Formula; Space group; System; Functional; Remark; Result
amorphous SiO2/HfO2 with a mixed-oxide dipole layer (50% Ag, 50% Nd); -; -; DFT-r2SCAN; a learned potential made the glass; "change in threshold voltage -0.787 V; extra thickness 2.30 Å; energy per cation relative to the crystalline oxide -0.156 eV"
Pb (111) [Fm-3m]/MnO (100) [Fm-3m]; -; -; r2SCAN+rVV10; this method failed a lab check: work of separation; ideal work of separation (W_sep) 0.714 J m-2
InAlP (In content 75%)/InP heterojunction, strained to In0.75Al0.25P (110); -; -; HSE06+SOC; -; "CBO (second layer − the first layer) -0.285 eV; VBO (first layer − the second layer) -0.243 eV; calculated energy gap of the first layer 1.96 eV; calculated energy gap of the second layer 1.43 eV"
GaSb/AlAsSb (Sb content 50%) heterojunction, strained to GaSb (001); -; -; HSE06+SOC; -; "CBO (second layer − the first layer) 0.116 eV; VBO (first layer − the second layer) 0.614 eV; calculated energy gap of the first layer 0.589 eV; calculated energy gap of the second layer 1.32 eV"
LaH2 (111) [Fm-3m]/RuSb2 (101) [Pnnm]; -; -; r2SCAN+rVV10; this method failed a lab check: work of separation; ideal work of separation (W_sep) 2.05 J m-2
Er2OsAl3; P63/mmc; species: Al, start: crystal; DFT-r2SCAN; -; "energy liberated by reaction with solid Al 0.48 eV per Al atom; weight gain in the first step of aluminum uptake 11.1 %"
Al4CO4 (010) [Cmc2_1]/SiSe2 (010) [Ibam]; -; -; r2SCAN+rVV10; -; "ideal work of separation (W_sep) 0.238 J m-2; minimum interfacial distance 2.64 Å; interface dipole barrier 0.656 eV"
Nb3Pt (111) [Pm-3n]/Ru (0001) [P6_3/mmc]; -; -; r2SCAN+rVV10; -; "ideal work of separation (W_sep) 4.88 J m-2; minimum interfacial distance 2.46 Å; contact potential difference (CPD) -1.23 eV"